Cu3PSe3S in Cm by hybrid DFT (HSE06) → calculated band gap 1.1 eV
In4SeS3 in Cc by hybrid DFT (HSE06) → calculated band gap 2.2 eV
RbMn4O8 in C2/m by hybrid DFT (HSE06) → calculated band gap 0.0 eV
Ba2AgBi in Amm2 by hybrid DFT (HSE06) → calculated band gap 0.0 eV
LiUF6 in R-3 by r2SCAN+U → calculated band gap 3.0 eV
CuCdZnAlTe4 in I-4 by DFT (r2SCAN) → calculated band gap 1.2 eV
SiS2F12 in R-3 by hybrid DFT (HSE06) → calculated band gap 7.2 eV
LaCuZn12 in Fm-3c by DFT (r2SCAN) → calculated band gap 0.0 eV
Bi2Ti2O7 in P2_1 by r2SCAN+U → calculated band gap 3.0 eV [observed: Bi2Ti2O7 (Fd-3m): band gap 2.9 eV (powder)]
K2Na2LiIn5O10 in R-3m by hybrid DFT (HSE06) → calculated band gap 3.7 eV
Ca3Sc2Ge3O12 in Ia-3d by G0W0 with spin-orbit coupling → calculated band gap 6.5 eV
pyrite-type OsSe2 by hybrid DFT (HSE06) → calculated band gap 0.5 eV